Computed values

orthorhombic Co<sub>4</sub>GeB (102) [Pnma] / DFT-r2SCAN / γ<sub>surf</sub> 1.89 J/m²
CaBi2O6 [P-31m] / r2SCAN, without spin-orbit coupling, over all directions / effective mass of electrons 0.40 m₀